DFT results

At the r2SCAN+rVV10//rev-vdW-DF2 level, TaF5(ads) → TaF4(ads) + F(ads) on TaSi2(10-12) (Si termination, I precoverage 6.5 nm⁻²) (simulation cell of 1.53 nm² in the surface plane) (remark: the same calculation in rev-vdW-DF2 missed its lab check on clean surfaces' barriers; the surface itself rearranges; an adsorbed state may be short-lived; the search may have missed a lower arrangement of the layer) shows an activation barrier from the adsorbed reactant of 1.64 eV.
According to rev-vdW-DF2, Rh_Al in Al3Ta(110) (Al-terminated, top-plane site) has a height of Rh above the clean surface's top atoms of -0.10 Å, a displacement of Rh from the lattice site of 0.10 Å, a distance from Rh to the nearest Al of 2.48 Å, a distance from Rh to the nearest Ta of 2.82 Å, a Bader charge of Rh of -1.98 e and a largest displacement of a host atom of 0.14 Å.
At the rev-vdW-DF2//r2SCAN+rVV10 level, the reaction SbH3(g) → SbH2* + H* (dissociative adsorption) at two neighbouring atoms of a step's edge (bare Si and bare Si) on Si(001)-(2×1):H surface with SB steps of the nonrebonded type, bare only at the reaction site (4.73 nm² slab cell) (remark: not checked against measurements; a structure isn't fully relaxed; its electronic state is in doubt) shows an adsorption energy before reaction (negative if bound) of -0.38 eV.
At the PBEsol ΔSCF on r2SCAN+rVV10 geometries level, a Br atom (in Br2Si; bonded to Si, and to Ir of the surface) of reacted SiBr4 (split into Br2Si (on Ir and O) and 2 × Br (on Ir)) on Ir(111) slab with a p(2×2) array of O adatoms in threefold fcc positions (¼ monolayer) (areal coverage of 0.98 per square nanometer) (remark: its lab check passed, but had no case like this; other products may be lower) shows a core-level Br 3d5/2 binding energy (from the Fermi level, calibrated to one measured line) of 68.99 eV.
At the r2SCAN+rVV10 level, the band of the symmetric As-H stretch of AsH2 bonded to Ge (one mode per cell) at the reacting site after the step AsH3(g) → AsH2* + H* (at the two atoms of one dimer (bare Ge and bare Ge)) on clean, 2×1-reconstructed (001) face of germanium (lateral cell size 2.6 nm²) (remark: not checked against measurements; the product may have lower forms) shows an infrared intensity (per cell, field normal to the surface) of 0.1 km/mol.
According to PBE0-D3(BJ)/SMD//B3LYP-D4, the aqueous cleavage of the Si-O bond of Si(OH)3-OB(OH)2 (a cluster model of borosilicate glass) by F⁻ with NH4⁺ (microsolvated by 3 additional H2O, c(preassociated etchant) = 1 mol/L, associative path) (remark: this method missed its lab check; the change with temperature is unreliable) has a log10 of the Eyring rate per bond in s⁻¹ (80 °C, 1 mol/L of preassociated etchant) of 3.6.
At the r2SCAN level, an As(N)-B(Ga) pair in alpha-GaN (charge +1, Cs symmetry, local vibrational mode: the highest of 7) shows a share of the mode's kinetic energy (on the defect's B) of 0.56, a share of the mode's kinetic energy (on an N 1.57 Å from the defect's B) of 0.18, a share of the mode's kinetic energy (on an N 1.58 Å from the defect's B, the higher in share of 2 such) of 0.07, a share of the mode's kinetic energy (on an N 1.58 Å from the defect's B, the lower in share of 2 such) of 0.07 and an angle of the motion from the c axis (for the defect's B) of 67 degrees.
According to r2SCAN+rVV10, monoclinic (P21/c) Hf0.25Zr0.75O2 with Y on 6.25% of the cation sites and compensating vacancies on 1.56% of the O sites (stress-free, one quasi-random Zr23Hf7Y2O63 cell) has an effective coordination number of Y of 6.8, a mean bond length of Y of 2.268 Å, an effective coordination number of Zr of 6.6, a mean bond length of Zr of 2.138 Å, an effective coordination number of Hf of 6.6 and a mean bond length of Hf of 2.124 Å.
At the r2SCAN+rVV10 level, the reaction HF(g) → HF(surface, split or whole) on β-Si3N4(0001) (6.0 NH2 nm⁻², 6.0 NH nm⁻²) covered with 5.3 nm⁻² of adsorbed HF (lateral cell area of 1.50 nm²) (remark: not checked against measurements) shows a mean reaction energy (from zero up to this coverage) of -1.31 eV and a mean reaction energy (from 4.0 per nm² up to this coverage) of -1.48 eV.
According to ωB97M-V//ωB97X-D3(BJ), the abstraction GeH4(g) + Br(g) → GeH3(g) + HBr(g) has a reaction enthalpy at 298 K of -3.5 kJ/mol, a Gibbs energy of reaction at 100 °C and 1 bar of -17.0 kJ/mol, a Gibbs energy of reaction at 200 °C and 1 bar of -20.7 kJ/mol, a Gibbs energy of reaction at 300 °C and 1 bar of -24.4 kJ/mol and a Gibbs energy of reaction at 400 °C and 1 bar of -28.1 kJ/mol.
According to r2SCAN, an Li atom occupying an Zr site in amorphous Ru50Zr50 (averaged over sites) (remark: a learned potential made the glass) has a Bader charge of Li of 0.84 e, a Bader volume of Li of 3.4 Å³, a magnetic moment of Li of 0 μB and a distance from Li to its nearest atom of 2.64 Å.
According to rev-vdW-DF2//r2SCAN+rVV10, the removal of one surface atom as ZrI(g) on I/ZrN(100) with 9.5 I atoms nm⁻² adsorbed on the originally clean surface (lateral cell area of 0.84 nm²) (remark: not checked against measurements; an upper bound) has a removal energy (at the easiest site found, with any ligands taken from the surface) of 7.58 eV.